compound & symmetry & case & theory & remark & result \\
\hline
RbCuC$_2$ & P4$_2$/mmc & neutral Rb self-interstitial (Rb$_\text{i}$), 32 atoms per supercell, pure elements as reference & AM05 & doubtful: it includes the strain energy of another functional's geometry & formation energy 0.3 eV \\
V$_2$CoAl & I4/mmm & - & PBEsol+DMFT & - & largest lasting moment of a d shell in the paramagnet 0.324 μB; largest instantaneous moment of a d shell 1.907 μB \\